Calculated properties

crystal, system, theory, remark, "In–O distance for the bond formed in the reaction, in the product [Å]"
hydroxylated rutile SnO₂ (110) surface with terminal and bridging OH densities of 4.7 and 4.7 nm⁻² respectively, "reaction O-H* + In(acac)3 → O-In(acac)2* + Hacac (first ligand exchange), 1.29 nm² cell", r2SCAN+rVV10, sensitive to the slab's thickness, 2.14